DFT results

SnGe2 (space group No. 141), point defect In_Sn, 1 in 10 by r2SCAN → substitution energy 0.23 eV
Mg2AgInSe4 (space group No. 121) by N12 → electron effective mass 0.14 m_e
chalcostibite CuSbS2, point defect C_S (3-fold site), 12.5% C by HSE06 (remark: doubtful: the cells may differ in a second way, such as a distortion that only some of them made, so their differences needn't come from the stated change) → computed widest gap near the Fermi level 0.436 eV [experimental value: undoped CuSbS2 (Pnma): band gap = 1.5 eV (approximate)]
Ta4Pt (space group No. 87) by r2SCAN+D3(BJ)+SOC → formation energy -0.31 eV/atom
Hf3TiRu2 (space group No. 38) by MS0 (remark: doubtful: it includes the strain energy of another functional's geometry) → energy of mixing from Hf2Ru and Ti2Ru in the I4/mmm structure 15.28 meV/atom
Ir2BiO6 (space group P-31m), (11-20) surface, 10.6 Å film by SevenNet-0 (machine-learned potential) (remark: not the ground state) → surface energy 0.89 J/m2
CaCuF5 (space group No. 15), point defect Sc_Ca, 1 in 4 by r2SCAN (remark: not the ground state) → lattice constant a 8.820 Å, lattice constant b 6.292 Å, lattice constant c 7.521 Å, mean distance from the doped site to its 7 nearest neighbours 2.108 Å, change in volume per atom -2.349 %
GeSi2 (space group No. 69), point defect V_Si (q = 0) (site 3 of 3), 60-atom cell, Si-rich by HSE06 (remark: doubtful: it includes the strain energy of another functional's geometry) → formation energy 3.89 eV
TiMo3S7Te (space group No. 156), point defect Mo_S (q = 0) (site 6 of 7), 36-atom cell by HSE06 → density of states within about 0.4 eV of the Fermi level 0.188 states/eV per atom, spin polarisation near the Fermi level 47.28 %, net spin moment of the cell 3.97 μB, largest spin moment on one atom 2.145 μB
Ti3MoAl2 (space group P-3m1) by r2SCAN+rVV10 → density of states within about 0.2 eV of the Fermi level 0.392 states/eV per atom
NdRh2Ge2(100) surface (space group No. 139), 4.1 Å film by r2SCAN (remark: doubtful: it includes the strain energy of another functional's geometry) → surface energy 1.53 J/m2
Ti2IrCo2PtAl2 (space group No. 115) by N12 → volume 13.4 Å³/atom